First-principles data

We ran r2SCAN on KZnP (0001) (P63/mmc) and found that its γ_surf is 0.52 J/m2. When InVO4-V (010) is calculated with r2SCAN, the γ_surf is 0.67 J/m2. When Sc4Al2O (001) (I4/mmm) is calculated with r2SCAN+rVV10, the γ_surf is 0.94 J/m2. We ran r2SCAN on Mg3RhSn (010) (Cmcm) and found that its γ_surf is 0.94 J/m2. We ran r2SCAN on Nd5Ta2O12 (11-2) (C2/m) and found that its γ_surf is 0.89 J/m2. We ran r2SCAN+rVV10 on the (011) surface of Dy3Cu6Sn5 (Immm) and found that its γ_surf is 1.19 J/m2. When NiSi3P4 (102) (I-42m) (no spin) is calculated with r2SCAN, the γ_surf is 0.85 J/m2. When BaAl4 (101) (I4/mmm) is calculated with r2SCAN, the γ_surf is 0.89 J/m2. When Au3Ga(NO2)4(NO3)16 (1-20) (P-1) is calculated with r2SCAN+rVV10, the γ_surf is 0.21 J/m2. We ran r2SCAN on the (010) surface of Cu2CdSiTeSe3 (Cm) and found that its γ_surf is 0.49 J/m2. We ran r2SCAN on Ba2Ge (210) (Pnma) and found that its γ_surf is 0.54 J/m2. When ReGe2 (100) (Pnma) is calculated with r2SCAN, the γ_surf is 0.91 J/m2. We ran r2SCAN on Y4Te2Se (02-27) (R-3m) and found that its γ_surf is 0.98 J/m2. We ran r2SCAN+rVV10 on the (0001) surface of Nd5GaBi3 (P63/mcm) and found that its γ_surf is 1.12 J/m2. When In32SiP31 (311) (P-43m) is calculated with r2SCAN+rVV10, the γ_surf is 0.98 J/m2. When Zr4Al3 (10-13) (P6/mmm) is calculated with r2SCAN, the γ_surf is 1.96 J/m2.